otherwise clean Si(001)-2×1, reaction SiHCl2* → SiCl2* + H* (decomposition of an adsorbed fragment; the group's H moves to a surface Si atom that is three or more bonds from its site, and its Si atom bonds to a surface Si atom that is two bonds from its site) at the two atoms of one dimer (Si-SiHCl2 and Si-H), 2.36 nm² cell
functional: r2SCAN+rVV10
remark: this method missed its lab check on barriers; a lower path may exist; the reference surface relaxed to a lower form
activation barrier: 1.49 eV

monoclinic Ga2O3, Mg–Mg defect pair (Mg_Ga–Mg_Ga), charge 0, spin 1, on the Ga site with 4 O at a mean 1.84 Å and the Ga site with 6 O at a mean 2.00 Å, about C1 symmetry, nucleus: Mg with 6 O at 2.01 to 2.13 Å, part of the defect, 2.08 Å from the atom with the most spin
functional: hybrid DFT (HSE06)
quadrupole coupling eQVzz/h of ²⁵Mg: -4.54 MHz
field-gradient asymmetry η: 0.82
net spin on the atom (in its Voronoi cell): -0.004 electrons
net s spin on the atom (in its PAW sphere): -0.001 electrons
net p spin on the atom (in its PAW sphere): -0.001 electrons

Al3Ni2 (#164), freestanding (10-10) thin film (t = 1.8 nm), 16 atomic planes thick, aluminum outermost on each side
functional: PBEsol on rescaled r2SCAN geometries
remark: not checked against measurements
excess energy over the bulk crystal (0 K, surplus atoms referred to Al metal): 0.152 eV/atom
excess energy per nominal surface area (0 K, surplus atoms referred to Al metal): 1.62 J/m²

a-In-Ga-O (cation ratio In:Ga = 1:2), Ga atom (bonded to 4 O; 3.32 Å from the defect) at interstitial H (charge -1; as H on metal; nearest metals Ga at 1.5 Å, Ga at 2.5 Å, Ga at 3.0 Å, Ga at 3.1 Å and Ga at 3.3 Å)
functional: DFT (r2SCAN)
remark: not checked against measurements; a learned potential made the glass; usually not the lowest form at this charge; without the cell's charged background, about 0.2 eV higher per unit of positive charge; with the core hole its sign may differ
initial-state Ga 1s binding-energy shift (relative to its element's mean in the defect-free film): 0.43 eV
initial-state Ga 1s binding-energy shift (relative to the same atom without the defect): -0.05 eV

fluorine-passivated Si0.5Ge0.5(100)-2×1 surface with a single F bonded to every dimer atom, etch step (*Ge)(*Si)(*SiF)GeF + F2(g) → (*Si)(*SiF)GeF2 + *GeF (F2 breaking the Ge-Ge back bond), reacting Ge with initial Ge–F 1.75 Å, Ge–Si 2.40 and 2.47 Å and Ge–Ge 2.43 Å, 2.43 Å bond cleaved, 1.22 nm² supercell
functional: r2SCAN+rVV10
remark: not checked against measurements; one random arrangement of the alloy
reaction energy (from the separated reactants to the product): -5.71 eV

α-cristobalite SiO2(101) with 4.9 single silanols per nm², band of the skeletal bend at CH bonded to two C and Hf (the lower in wavenumber of 2 such; 4 modes per cell) at the reacting site after the step O-Hf(C5H5)2Cl* + H2O → O-Hf(C5H5)2(OH)* + HCl (earlier: HfCp2Cl2 binds at O-H and loses Cl as HCl), 1.6 nm² cell
functional: DFT-PBEsol
remark: such values missed their lab check in r2SCAN+rVV10; another conformer than in r2SCAN+rVV10; the product may have lower forms
harmonic wavenumber (intensity-weighted mean): 616 cm-1

HCl adsorbed on Mo(321) precovered with 7.2 Cl per nm², 1.11 nm² cell
functional: RPBE//rev-vdW-DF2
remark: the same calculation in rev-vdW-DF2 missed its lab check on clean surfaces
adsorption energy (negative if bound): 0.12 eV

a-InGaZnO (In:Ga:Zn = 3:1:2), O atom (bonded to 2 In and 2 Zn; 3.65 Å from the defect) at interstitial H (charge +1; as a hydroxyl; nearest metals In at 2.4 Å, In at 2.4 Å, Ga at 2.4 Å, Zn at 2.6 Å and Zn at 3.2 Å)
functional: DFT (r2SCAN)
remark: such values missed their lab check; a learned potential made the glass; the sign means little, as η is near 1
quadrupole coupling C_Q of ¹⁷O: 0.91 MHz
field-gradient asymmetry η: 0.94

w-Zn0.67Mg0.33O with 4.17% S on the anion sublattice, zero external stress, single Zn32Mg16O46S2 SQS cell, concerted ferroelectric switching via layered hexagonal geometry
functional: DFT (r2SCAN)
remark: not checked against measurements
switching barrier: 78.8 meV per formula unit
energy of the reversed state relative to the start, with the dopants left in place: 8.2 meV per formula unit
spontaneous polarization (half the charge switched along c): 80.5 μC/cm²

Ge impurity at the coincidence interface of (110)-oriented Mo and (0001)-oriented Ru, most open Mo lattice site, one substitutional solute per 1.05 nm² of interface, 15:16 surface-cell coincidence, 24.7° rotation between lattices, Ru strain 3% / 0.9%
functional: DFT (r2SCAN)
remark: not checked against measurements; an idealized interface, with no sites tried inside the Ru
segregation energy from a substitutional site in bulk Mo (negative if bound): -0.54 eV

gas-phase dissociation LaCp2Br⁺ → LaCp2⁺ + Br
functional: ωB97M-V//ωB97X-D3(BJ)
remark: not checked against measurements
dissociation energy at 0 K: 1.27 eV

polar orthorhombic (Pca21) Hf0.5Zr0.5O2 with Sr on 3.12% of the cation sites and compensating vacancies on 1.56% of the O sites, clamped to the polar phase's (001) plane at -3% biaxial strain, in its own lowest orientation, one quasi-random Zr16Hf15SrO63 cell
functional: r2SCAN+rVV10
volume per cation site: 33.22 Å³
mean in-plane stress (positive if tensile): -4.9 GPa

single Ge adatom on the Co(0001) surface
functional: transition-state theory on r2SCAN+rVV10
remark: this method missed its lab check on barriers; the prefactor is assumed, and may be tenfold off; only a scale, as the barrier is under 3 kT
rate per path of hopping in the easiest direction (250 °C): 8.1e+11 s⁻¹
rate per path of hopping in the easiest direction (400 °C): 1.9e+12 s⁻¹

AlAs (#216), Si_Al substitutional defect at a 90° Shockley partial with Al core, Burgers vector 1/6⟨112⟩, line along ⟨110⟩, glide plane (111), core structure: glide set, with the double-period reconstruction, one defect per 16.1 Å of line
functional: DFT (r2SCAN)
remark: this method missed its lab check in Si; includes the potential of a charged line, which depends on the cell
binding energy to the dislocation (positive if they attract, Fermi level 0.78 eV above the valence band): 1.20 eV
binding energy to the dislocation (positive if they attract, Fermi level 1.29 eV above the valence band): 1.20 eV

regular Si-Si bond + 2 Cl, SiO2/Si(001) interface, model 2, in the silicon, 1.9 Å away from interface 1
functional: hybrid DFT (HSE06)
remark: one site in one model; one charge is only metastable; the defect moves or rebonds away from this site; its depth differs with its charge; this method missed its lab check
transition level above valence band of Si (0/-1): 1.54 eV
transition level above valence band of Si (0/-2): 1.52 eV
transition level above valence band of Si (-1/-2): 1.50 eV

hafnon (HfSiO4), vacancy–Al defect pair (v_O–Al_Si), q = +1, point group Cs
functional: RPBE at r2SCAN's lattice
mean distance from Al to 3 O neighbours (for the defect's Al): 1.714 Å

a Si vacancy near the interface of Al2O3 on 4H-SiC(0001), 3.3 Å into the 4H-SiC from interface 1, the Si face, (0001), of 4H-SiC against Al2O3, at a site bonded to 4 C
functional: hybrid DFT (HSE06)
remark: one site in one model
net spin moment (charge state -3): 1 μB
shortest distance across the vacancy, C-C (charge state -3): 3.28 Å
largest Hirshfeld spin of one atom, on C (charge state -3): 0.55 μB

W atom dissolved interstitially in amorphous HfO2, charge state +6, E_F at midgap, averaged over the lowest-energy site of each cell
functional: PBEsol on r2SCAN geometries
remark: not checked against measurements; a learned potential made the glass; this method may prefer other sites
solution energy (against bulk W): 1.52 eV
solution energy (against a free W atom): -7.63 eV

amorphous In-Ga-Zn oxide (In:Ga:Zn = 2:3:1), O atom (bonded to 1 In and 2 Ga; 3.70 Å from the defect) at an O vacancy (charge 0; the missing O was bonded to 2 In and 1 Ga; nearest metals Ga at 1.5 Å, In at 2.4 Å, In at 2.5 Å, Zn at 2.9 Å and Ga at 2.9 Å)
functional: DFT (r2SCAN)
remark: such values missed their lab check; a learned potential made the glass
quadrupole coupling C_Q of ¹⁷O: 4.78 MHz
field-gradient asymmetry η: 0.31

reaction NiCp2* → Ni(Cp)* + (Cp)* on Ni(111)
functional: r2SCAN+rVV10//rev-vdW-DF2
remark: this method puts whole depositions too far uphill
reaction energy (each species adsorbed separately): -1.78 eV

complex of added oxygen and a trivalent carbon center (back-bonded to three Si) near the interface in SiO2-covered polar-face 4H-SiC, depth 1.0 Å in the 4H-SiC, SiO2 on C-face (000-1), interface 2
functional: DFT (r2SCAN)
remark: one site in one model; a lower structure may be missing; the same calculation in HSE06 missed its lab check
transition level above valence band of 4H-SiC (+1/0): 0.35 eV

adsorbate-free W(110), Ru atom (bonded to 4 C, and to 4 W of the surface) of intact adsorbed (benzene)(1,3-cyclohexadiene)ruthenium, surface coverage 0.88 nm⁻²
functional: r2SCAN ΔSCF on r2SCAN+rVV10 geometries
remark: its lab check passed, but had no case like this; partly dissociated, with a bond stretched by over 18%; its calibration, in a metal, may not carry over; less sure for a transition metal in a compound
core-level Ru 3d5/2 binding energy (from the Fermi level, calibrated to one measured line): 279.53 eV

a-In-Ga-O (cation ratio In:Ga = 2:1), In atom (bonded to 6 O; 3.60 Å from the defect) at an O vacancy with one H 4.3 Å away (charge -1; as H on metal; the missing O was bonded to 2 In and 1 Ga; the metals nearest to the vacant site are In at 1.8 Å, In at 2.0 Å, In at 2.2 Å, In at 2.3 Å and In at 3.8 Å)
functional: LAK on r2SCAN geometries
remark: such values missed their lab check, which had only other elements; a learned potential made the glass; it may ionize in a larger cell; metals trap two of the electrons, and in HSE06 such forms are almost never as stable as charge +1
quadrupole coupling C_Q of ¹¹⁵In: -44 MHz

Al(CH3)2Cl adsorbed on a NiAl(110) surface terminated by aluminum and nickel and already carrying 3.7 cyclopentadienyl ligands per square nanometer, surface cell area 1.64 nm²
functional: rev-vdW-DF2
remark: this method missed its lab check on clean surfaces
adsorption energy (negative if bound): -0.71 eV